Simulation summary

rev-vdW-DF2//r2SCAN+rVV10 run on α-AlF3(01-12) with one added AlF3 unit, reaction Al* + 3 F* + HI(g) → AlF2I(g) + HF(g) at the added Al atom (originally bonded to 5 F), 1.92 nm² cell (remark: r2SCAN+rVV10 missed its lab check on which materials etch) finished: total reaction energy per atom removed = 3.20 eV
r2SCAN+rVV10 run on β-ZrF4(100) bearing one additional ZrF4 unit, reaction Zr* + 4 F* + 2 Hacac(g) → ZrF2(acac)2(g) + 2 HF(g) at the added Zr atom (originally bonded to 6 F), periodic surface cell, 1.54 nm² in area (remark: this method missed its lab check on which materials etch) finished: total reaction energy per atom removed = 1.60 eV